Computed values

| Crystal | Case | Theory | Remark | Thermochemical threshold energy at 0 K [eV] |
|---|---|---|---|---|
| the gas-phase ion-pair formation e⁻ + SiH2(nBu) → SiH2⁻ + nBu⁺ (rearranged) + e⁻ | - | B2GP-PLYP-D3(BJ)//ωB97X-D3(BJ) | not checked against measurements | 8.66 |
| neutral loss of PF₃ on electron ionization of gaseous Mo(CO)₂(PF₃) (products: Mo(CO)₂⁺ + PF₃ + 2 e⁻) | - | B2GP-PLYP-D3(BJ)//ωB97X-D3(BJ) | not checked against measurements | 9.81 |
| gas-phase ion-pair formation e⁻ + GaH(NMe2)2 → Ga(NMe2)2⁺ + H⁻ + e⁻ | - | PBE0-D3(BJ)//ωB97X-D3(BJ) | not checked against measurements | 8.99 |
| C₂HF₃⁺ + F + 2e⁻ channel in electron ionization of gaseous CHF₂CF₂ | parent molecule: 1,1,2,2-tetrafluoroethyl radical | PBE0-D3(BJ)//ωB97X-D3(BJ) | not checked against measurements | 12.37 |
| the gas-phase dissociative electron attachment e⁻ + BeBr2 → BeBr⁻ + Br | - | r²SCAN-D4//ωB97X-D3(BJ) | not checked against measurements | 3.70 |
| the gas-phase dissociative ionization e⁻ + MoCl2(NMe2) → MoCl2 + NMe2⁺ + 2 e⁻ | - | r²SCAN-D4//ωB97X-D3(BJ) | not checked against measurements; a ground state's spin is unsure; the ion is taken intact, though it has a lower isomer | 11.90 |
| neutral loss of SH on electron ionization of gaseous YCl₂(SH) (products: YCl₂⁺ + SH + 2 e⁻) | - | PBE0-D3(BJ)//ωB97X-D3(BJ) | not checked against measurements | 10.55 |
| neutral loss of NH₂ on electron ionization of gaseous CoF(NH₂) (products: CoF⁺ + NH₂ + 2 e⁻) | - | ωB97M-V//ωB97X-D3(BJ) | not checked against measurements | 12.15 |
| gas-phase DEA pathway of Hf(NH₂)₃ with Hf(NH₂)₂⁻ as the ionic fragment and NH₂ as the neutral fragment | - | CCSD(T)//ωB97X-D3(BJ) | not checked against measurements | 4.07 |
| Co(CO)₄⁺ + H + 2e⁻ channel in electron ionization of gaseous CoH(CO)₄ | - | ωB97M-V//ωB97X-D3(BJ) | not checked against measurements; far from the other functionals; the double hybrid and the other functionals disagree; a ground state's spin is unsure | 9.51 |
| GeF⁺ + O + 2e⁻ channel in electron ionization of gaseous GeOF | - | B2GP-PLYP-D3(BJ)//ωB97X-D3(BJ) | not checked against measurements | 11.30 |
| Ir(CO)₂⁻ formation by electron attachment to gas-phase IrF(CO)₂ with loss of a neutral fluorine atom | - | r²SCAN-D4//ωB97X-D3(BJ) | not checked against measurements | 2.73 |
| gas-phase dissociative ionization e⁻ + HfMe(OMe) → Hf(OMe)⁺ + CH3 + 2 e⁻ | - | ωB97M-V//ωB97X-D3(BJ) | not checked against measurements | 9.04 |
| gas-phase ion-pair formation e⁻ + GeMe2Et → GeMeEt⁺ + CH3⁻ + e⁻ | - | r²SCAN-D4//ωB97X-D3(BJ) | not checked against measurements | 9.75 |
| neutral loss of C₂H₄ on electron ionization of gaseous AlF₃(C₂H₄) (products: AlF₃⁺ + C₂H₄ + 2 e⁻) | - | PBE0-D3(BJ)//ωB97X-D3(BJ) | not checked against measurements | 14.70 |
| the gas-phase dissociative electron attachment e⁻ + Y(iPr-fmd) → Y + iPr-fmd⁻ | iPr-fmd: N,N'-diisopropylformamidinato | r²SCAN-D4//ωB97X-D3(BJ) | not checked against measurements; an atom's spin-orbit lowering may be too small | 2.45 |
| reaction GaHI₂(g) + e⁻ → GaI₂(g) + H⁻(g) | - | r²SCAN-D4//ωB97X-D3(BJ) | not checked against measurements | 2.25 |
| dissociative ionization of gaseous IrCl₃(OH) into IrCl₂(OH) + Cl⁺ + 2 e⁻ by electron impact | - | CCSD(T)//ωB97X-D3(BJ) | not checked against measurements; a ground state's spin is unsure | 15.18 |
| the gas-phase dissociative ionization e⁻ + GaMe(NH2)2 → Ga(NH2)2 + CH3⁺ + 2 e⁻ | - | r²SCAN-D4//ωB97X-D3(BJ) | not checked against measurements | 13.23 |
| gas-phase ion-pair formation e⁻ + GaMe2(nBu) → GaMe(nBu)⁺ + CH3⁻ + e⁻ | - | ωB97M-V//ωB97X-D3(BJ) | not checked against measurements | 8.72 |
| reaction CrOF₄(g) + e⁻ → CrOF₃(g) + F⁻(g) | - | ωB97M-V//ωB97X-D3(BJ) | not checked against measurements; the double hybrid and the other functionals disagree | -1.98 |
| reaction AsOF₃(g) + e⁻ → AsF₃(g) + O⁻(g) | - | ωB97M-V//ωB97X-D3(BJ) | not checked against measurements; unsure, as CCSD(T) disagrees | 1.14 |
| the gas-phase dissociative ionization e⁻ + NHCl2 → NCl2⁺ + H + 2 e⁻ | - | ωB97M-V//ωB97X-D3(BJ) | not checked against measurements | 13.38 |
| gas-phase ion-pair formation e⁻ + TaF4(NHtBu) → TaF3(NHtBu)⁺ + F⁻ + e⁻ | - | r²SCAN-D4//ωB97X-D3(BJ) | not checked against measurements | 9.08 |